Calculated properties

intermetallic Ni2Zn2Al (Imma)
functional: DFT-r2SCAN
elastic constant (C11): 272 GPa
elastic constant (C12): 92.6 GPa
elastic constant (C13): 28.7 GPa
elastic constant (C22): 220 GPa
elastic constant (C23): 45.6 GPa
elastic constant (C33): 180 GPa

Sb2SiTe4 (R-3m)
functional: r²SCAN+rVV10
elastic constant (C11): 87.4 GPa
elastic constant (C12): 16.9 GPa
elastic constant (C13): 18.8 GPa
elastic constant (C33): 39.7 GPa
elastic constant (C44): 25.4 GPa
elastic constant (C14): 12.0 GPa